DFT results

Crystal; Method; Remark; Result
β-ZrMo2O8(001) covered by cubic strontium fluoride (110); r2SCAN+rVV10; -; "separation work 0.726 J/m^2; minimum atom–atom distance between film and substrate 2.08 Å; interface dipole barrier -1.56 eV"
zinc tungstate (010) with a rhenium(0001) overlayer; r2SCAN+rVV10; this method failed a lab check: a work of adhesion's change between two substrates; "ideal work of separation (W_sep) 1.37 J/m^2; work of adhesion (capped at twice the metal surface energy) 1.37 J/m^2; wetting angle θ 125 degrees"
P-6m2 WC(11-20) on Fm-3m Cu(111), fit 2; r2SCAN+rVV10; -; "separation work 3.53 J/m^2; minimum atom–atom distance between film and substrate 1.98 Å; ΔΦ (WC relative to Cu) -0.265 eV"
tetragonal rubidium azide (001) covered by antifluorite sodium telluride (111); r2SCAN+rVV10; -; "separation work 0.392 J/m^2; minimum atom–atom distance between film and substrate 2.46 Å; interface dipole barrier 2.43 eV"
Pbca HfO2(001) on Fm-3m BaS(100); r2SCAN+rVV10; -; "separation work 0.965 J/m^2; minimum atom–atom distance between film and substrate 2.53 Å; interface dipole barrier 2.50 eV"
hexagonal indium nitride (10-10) covered by cubic zinc gallate (111), coincidence cell 2; r2SCAN+rVV10; -; "separation work 2.29 J/m^2; minimum atom–atom distance between film and substrate 1.81 Å; interface dipole barrier -1.34 eV"
Fm-3m PbF2(110) on P2/c ScTaO4(110); r2SCAN+rVV10; -; "separation work 1.03 J/m^2; minimum atom–atom distance between film and substrate 2.07 Å; interface dipole barrier -1.07 eV"
cubic silicon(100) covered by cubic magnesium sulfide (100); r2SCAN+rVV10; -; "separation work 0.523 J/m^2; minimum atom–atom distance between film and substrate 2.32 Å; interface dipole barrier -1.65 eV"
P42/mnm MgF2(110) on I-42d CdGeAs2(101); r2SCAN+rVV10; -; "separation work 0.387 J/m^2; minimum atom–atom distance between film and substrate 2.39 Å; interface dipole barrier -0.0190 eV"
tetragonal strontium peroxide (001) covered by cubic barium telluride (100), coincidence cell 2; r2SCAN+rVV10; -; "separation work 0.436 J/m^2; minimum atom–atom distance between film and substrate 2.72 Å; interface dipole barrier 0.402 eV"
cubic zinc selenide (110) covered by bct indium(101); r2SCAN+rVV10; this method failed a lab check: work of separation; separation work 0.444 J/m^2
cubic aluminum arsenide (100) covered by orthorhombic lead chloride (100); r2SCAN+rVV10; -; "separation work 1.10 J/m^2; minimum atom–atom distance between film and substrate 2.21 Å; interface dipole barrier -0.343 eV"
P4/nmm HfSiS(001) on Fm-3m LiH(100); r2SCAN+rVV10; this method failed a lab check: work of separation; separation work 0.286 J/m^2
rhombohedral chromium(III) chloride (0001) covered by indium monoselenide (0001) [P63/mmc]; r2SCAN+rVV10; -; "separation work 0.197 J/m^2; minimum atom–atom distance between film and substrate 3.51 Å; interface dipole barrier 0.0316 eV"
yttrium oxyfluoride (0001) with a lanthanum(111) overlayer; r2SCAN+rVV10; this method failed a lab check: a work of adhesion's change between two substrates; "ideal work of separation (W_sep) 0.840 J/m^2; work of adhesion (capped at twice the metal surface energy) 0.841 J/m^2; wetting angle θ 90.7 degrees"
monoclinic arsenic telluride (001) covered by rhombohedral RbLaSe2(11-20); r2SCAN+rVV10; -; "separation work 0.449 J/m^2; minimum atom–atom distance between film and substrate 2.57 Å; interface dipole barrier -1.00 eV"